Computed values

At the r2SCAN level, iron platinum (space group I4_1/amd) shows an electric field gradient (EFG) V_zz at platinum nuclei of -4.56 ×10²¹ V/m² and a Pt quadrupolar asymmetry parameter η_Q of 0.00. At the r2SCAN+rVV10 shifted to the HSE06 gap level, C5H3N2S2 (space group P21) shows an optical constant n at 589 nm of 1.86 and a direct-transition absorption coefficient α(589 nm) of 17 per μm. According to r2SCAN+SOC, hole carriers in Ca2MgBi2 (space group Cmc2_1) (remark: The undoped crystal's own electrons and holes change the coefficient by 10 μV/K or more up to 10¹⁸ per cm³ at 300 K, up to 10¹⁹ at 600 K and up to 10¹⁹ at 900 K, and the second set's often at heavier doping and lower temperature too. Those values, of which some even have their sign reversed, hang on the gap, and on giving electrons and holes the same relaxation time. r2SCAN usually makes a gap too narrow. HSE06 gives these bands a gap of 0.20 eV) has a thermoelectric power at 900 K and a carrier density of 1e+18 cm⁻³ of -8 uV/K. According to r2SCAN, palladium(II) disulfate (space group P2_1/c) (300 K) has a 50% thermal conductivity accumulation frequency of 41 cm⁻¹. According to r2SCAN, Ti2Ni9Ir (space group C2/m) has an absolute value of the nuclear quadrupole coupling constant of iridium of 218 MHz and an Ir NQR frequency ν_NQR (highest line) of 110 MHz. At the r2SCAN+rVV10 level, MgCd4Te5 (space group I-4m2) shows an entropy of lattice vibrations at 50 K of 101 J/(mol K), an entropy of lattice vibrations at 100 K of 213 J/(mol K), an entropy of lattice vibrations at 200 K of 363 J/(mol K), an entropy of lattice vibrations at 298 K of 458 J/(mol K), an entropy of lattice vibrations at 600 K of 630 J/(mol K) and an entropy of lattice vibrations at 1000 K of 756 J/(mol K). At the r2SCAN+SOC level, BaRh (space group R-3m) shows an orbital moment of Ba for c-axis magnetisation of 0.002 μ_B, an orbital moment of Rh for c-axis magnetisation of 0.062 μ_B, an orbital magnetic moment of barium with spins along the a axis of 0.002 μ_B and an orbital magnetic moment of rhodium with spins along the a axis of 0.066 μ_B. According to r2SCAN with HSE06 band edges, niobium at the zirconium position (Nb_Zr) in barium zirconium oxide (space group R-3c) (remark: further charges may be stable) has a full width at half maximum of the emission band at room temperature for hole capture at charge 0 of 0.68 eV. At the HSE06 level, the copper interstitial (Cu_i) in a-La18.18Si18.18O63.64 (remark: this method missed its lab check; a learned potential made the glass; often inside a band) shows a standard deviation over sites of the vertical charge transition level above the VBM, charge +1 to +2 of 0.46 eV. At the HSE06 level, a randomly substituted solid solution of CdSi(As1−xPx)2 (x = 0.75) (space group I-42d) shows a computed bowing constant of the band gap of 0.32 eV. At the r2SCAN+U shifted to the HSE06 gap level, CaYCr2O8 (space group F222) shows an optical constant n at 589 nm of 0.92. At the r2SCAN+SOC level, LaFeNi4 (space group P-6m2) shows an orbital moment of La for c-axis magnetisation of -0.011 μ_B, an orbital moment of Fe for c-axis magnetisation of 0.037 μ_B, an orbital magnetic moment of lanthanum with spins along the a axis of -0.007 μ_B and an orbital magnetic moment of iron with spins along the a axis of 0.055 μ_B. At the r2SCAN level, bismuth cuprate (space group I4cm) shows a 1D u_rms(Bi) at 298 K of 0.088 Å, a 1D u_rms(Cu) at 298 K of 0.084 Å and a 1D u_rms(O) at 298 K of 0.103 Å. According to r2SCAN with HSE06 band edges, interstitial H in RbZn2(HPO4)(PO4) (space group P-1) (in the growth that favours it most) has an E_form at the VBM (q = -1) of 5.40 eV. At the r2SCAN shifted to the HSE06 gap level, Ca2HgOsO6 (space group R3) shows a direct-transition absorption coefficient α(589 nm) of 30 per μm. According to r2SCAN+rVV10, the gold(111)–lanthanum hexaboride (111) interface has a contact angle of 66 °. According to r2SCAN, fluorine at the oxygen position next to nitrogen at the oxygen position (F_O–N_O) in rhombohedral lanthanum aluminium oxide (space group R-3c) has a trap level E_t − E_v (+4/+5) of -0.10 eV and a trap level E_t − E_v (0/+1) of 1.18 eV. According to r2SCAN+SOC, Sr3MnSi2O8 (space group P-3m1) has an anisotropy constant K of 0.0085 MJ/m³ and a magneto-crystalline anisotropy energy E_MCA of 0.0098 meV per magnetic atom. At the r2SCAN+rVV10 level, the Mössbauer hyperfine parameters of 197Au in C19H10AuClF4NPS (space group P-1) shows a quadrupole splitting (QS) at the Au site of -6.57 mm/s, an electric field gradient (EFG) V_zz at gold nuclei of -61.9 ×10²¹ V/m² and an Au quadrupolar asymmetry parameter η_Q of 0.06. According to GW (G0W0 from r2SCAN), CaTi2O5 (space group Pbam) has a computed direct band gap of 4.52 eV. According to r2SCAN, Cs2PtTeO6 (space group P-3m1) (300 K) has an upper cut-off frequency enclosing 50% of the integrated spectral thermal conductivity κ(ω) for 100 nm grains of 184 cm⁻¹ and an upper cut-off frequency enclosing 90% of the integrated spectral thermal conductivity κ(ω) for 100 nm grains of 333 cm⁻¹. At the HSE06+SOC level, n-type carriers in MgTiIrGa (space group F-43m) shows a maximum power factor divided by relaxation time at room temperature of 25 ×10¹⁰ W/(m K² s), a maximum power factor divided by relaxation time at 600 K of 54 ×10¹⁰ W/(m K² s) and a maximum power factor divided by relaxation time at 900 K of 74 ×10¹⁰ W/(m K² s). At the r2SCAN level, Y2Ru3Ir (space group R-3m) shows a Ru quadrupolar asymmetry parameter η_Q of 0.18. According to G0W0 from PBE, lanthanum oxytelluride (space group I4/mmm) (r2SCAN-optimized structure) has a computed direct band gap of 3.35 eV.